m-HfO<sub>2</sub>, complex of a barium dopant on a hafnium site and a tin dopant on a hafnium site (BaHf–SnHf); HSE06 (remark: the host may rearrange around Ba_Hf–Sn_Hf(0); the host may rearrange around Ba_Hf(0)); complex binding energy (neutral pair from neutral constituents, > 0 is attractive) 0.62 eV